{"compound": "bare Cu(111) surface", "system": "reaction Ru(tmm)(CO)3 → Ru(tmm)(CO)2* + CO* (Ru(tmm)(CO)3 = tricarbonyl(trimethylenemethane)ruthenium) at a full inhibitor layer of 1-hexene (bound by BuCHCH2 → C6H11* + ½ H2; 2.7 per nm²), less one molecule per cell,, supercell area of 1.48 nm²", "method": "optB88-vdW//r²SCAN+rVV10", "remark": "not checked against measurements; an unconfirmed saddle; the inhibitors move aside, over an unknown barrier", "transition-state energy (relative to the separated reactants) [eV]": -0.12, "activation barrier (from the adsorbed state) [eV]": 0.42, "shift of the transition-state energy by the inhibitor (inhibited less uninhibited surface, each at its best site) [eV]": -0.08}
{"compound": "bare TiN(100) slab", "system": "reaction [C3H5O]* + Ru(tmm)(CO)3 → [C3H5O]Ru(tmm)(CO)2* + CO (Ru(tmm)(CO)3 = tricarbonyl(trimethylenemethane)ruthenium) at a full inhibitor layer of acetone (bound by acetone → C3H5O* + ½ H2; 3.4 per nm²), surface cell area 1.78 nm², p = 10 Pa", "method": "transition-state theory on rev-vdW-DF2//r²SCAN+rVV10", "remark": "not checked against measurements; a higher saddle may lie on the way; from a constrained structure, not a true saddle; its electronic state is in doubt; the constraint may raise the top; the true top may be higher; with estimated vibrations", "log10 of the net rate per site in s⁻¹, ignoring competing reactions (150 °C)": -31.7, "log10 of the net rate per site in s⁻¹, ignoring competing reactions (250 °C)": -26.1, "log10 of the net rate per site in s⁻¹, ignoring competing reactions (350 °C)": -22.3}
{"compound": "bare W(110) surface", "system": "reaction C7H18NO2Si* → C3H8N* + C4H10O2Si* at a full inhibitor layer of (3-aminopropyl)triethoxysilane (bound by APTES → SiC7H18NO2* + C2H5O*; 1.3 per nm²), supercell area of 1.48 nm²", "method": "r²SCAN+rVV10", "remark": "this method missed its lab check on layers' densities and losses", "activation barrier [eV]": 0.78}
{"compound": "amorphous SiO₂ with 4.1 OH per 100 Å² of surface", "system": "MoO2Cl2 adsorbed on a full inhibitor layer of (dimethylamino)dimethyl(3,3,3-trifluoropropyl)silane (bound by SiMe2(C2H4CF3)(NMe2) + H* → SiC5H10F3* + C2H7N; 2.1 per nm²), supercell area of 1.45 nm²", "method": "transition-state theory on ωB97M-V//r²SCAN+rVV10", "remark": "not checked against measurements; one patch of a glass that a learned potential made; the slab has a lower form; with estimated vibrations", "log10 of the rate constant of molecular desorption in s⁻¹ (250 °C)": 12.6}
{"compound": "amorphous HfO₂ with 6.7 OH per 100 Å² of surface", "system": "reaction O-H* + HfCl4 → O-HfCl3* + HCl at a full inhibitor layer of p-toluidine (bound by toluidine + OH* → C7H8N* + H2O; 4.2 per nm²), supercell area of 1.19 nm²", "method": "r²SCAN+rVV10", "remark": "an unconfirmed saddle; one patch of a glass that a learned potential made; other bonds change too", "reacting H-Cl distance at the transition state [Å]": 1.43, "reacting Hf-O distance at the transition state [Å]": 2.19, "reacting O-H distance at the transition state [Å]": 1.40, "reacting Hf-Cl distance at the transition state [Å]": 2.79}
{"compound": "bare Ru(0001) surface", "system": "reaction Co(CO)3(NO) → Co(CO)2(NO)* + CO*, supercell area of 1.01 nm²", "method": "optB88-vdW//r²SCAN+rVV10", "remark": "not checked against measurements", "reaction energy (from the separated reactants to the adsorbed products, with the surface annealed) [eV]": -3.55}